DFT results

compound, symmetry, system, functional, vacuum work function [eV]
Ti4Al, Imma, "(100) surface, 8.8 Å film", hybrid DFT (HSE06), 4.3
SiP, -, "neutral P-on-Si antisite (P_Si) in a sheet, 64-atom supercell", DFT (PBEsol), 4.3